First-principles data

In2SiF6 (space group Fmmm); r²SCAN+rVV10; V/N: 15.8 Å³ per atom
Na3LiWO5 (space group P-1); r2SCAN; largest phonon frequency in the Brillouin zone: 839 cm^-1; maximum longitudinal phonon frequency at the Gamma point: 838 cm^-1; mean vibrational frequency: 343 cm^-1; equivalent Debye temperature for the first phonon frequency moment: 657 K; largest gap in the phonon spectrum: 21 cm^-1; zero-point vibrational energy: 63.7 meV/atom
monoclinic Mn2HfSe6 (space group C2/m, #12); r²SCAN+rVV10; average vibrational frequency of the manganese atoms: 211 cm^-1; average vibrational frequency of the hafnium atoms: 102 cm^-1; average vibrational frequency of the selenium atoms: 149 cm^-1
orthorhombic YAlC (space group Cmcm, #63); r²SCAN + SOC (remark: The undoped crystal's own electrons and holes change the coefficient by 10 μV/K or more up to 10²¹ per cm³ at 300 K, up to 10²¹ at 600 K and up to 10²¹ at 900 K, and the second set's often at heavier doping and lower temperature too. Those values, of which some even have their sign reversed, hang on the overlap, and on giving electrons and holes the same relaxation time. r2SCAN can close a real gap. HSE06 gives these bands no gap); thermoelectric power of the undoped crystal at 300 K: -9 μV/K; thermoelectric power of the undoped crystal at 600 K: -15 μV/K; thermoelectric power of the undoped crystal at 900 K: -17 μV/K
hexagonal ThIr3B2 (space group P6/mmm, #191); r2SCAN; phonon free energy at 50 K: 40 meV/atom; phonon free energy at 100 K: 36 meV/atom; phonon free energy at 200 K: 16 meV/atom; phonon free energy at 298 K: -13 meV/atom; phonon free energy at 600 K: -142 meV/atom; phonon free energy at 1000 K: -372 meV/atom
monoclinic Y2NiCoO6 (space group P2_1/c, #14); r²SCAN+U; rms displacement of Y along the a axis at 298 K: 0.069 Å; rms vibrational amplitude of Y in the b direction at 298 K: 0.063 Å; rms thermal displacement of Y atoms parallel to c at 298 K: 0.067 Å; rms displacement of Ni along the a axis at 298 K: 0.062 Å; rms vibrational amplitude of Ni in the b direction at 298 K: 0.062 Å; rms thermal displacement of Ni atoms parallel to c at 298 K: 0.059 Å
orthorhombic Ho3GaO6 (space group Cmc2_1, #36), calculated at 300 K; r2SCAN; wavenumber below which modes carry 50% of the heat in a polycrystal with 100 nm grains: 65 cm^-1; wavenumber below which modes carry 90% of the heat in a polycrystal with 100 nm grains: 189 cm^-1
orthorhombic Al2SnO4 (space group Ama2, #40), calculated at 600 K; r2SCAN; median phonon mean free path for heat conduction: 9.2 nm; thermal-conductivity-weighted median phonon group velocity: 2.7 km s⁻¹; median lifetime of the phonons responsible for heat conduction: 3.6 ps
orthorhombic Ga2AlN3 (space group Imm2, #44); r2SCAN; root-mean-square displacement of Ga along one axis at 298 K: 0.057 Å; root-mean-square displacement of Al along one axis at 298 K: 0.057 Å; root-mean-square displacement of N along one axis at 298 K: 0.061 Å
monoclinic Mn(SeO3)2 (manganese(IV) selenite) (space group P2_1/c, #14); r²SCAN+U; theoretical VBM–CBM gap: 2.01 eV
rhombohedral CdAlSbSe (space group R3m, #160); r²SCAN+rVV10; phonon free energy at 50 K: 29 meV/atom; phonon free energy at 100 K: 23 meV/atom; phonon free energy at 200 K: 0.0 meV/atom; phonon free energy at 298 K: -34 meV/atom; phonon free energy at 600 K: -182 meV/atom; phonon free energy at 1000 K: -436 meV/atom
orthorhombic HfAu3 (space group Pmmn, #59); r2SCAN; mean onsite force constant of the hafnium atoms: 128 N/m; mean onsite force constant of the gold atoms: 111 N/m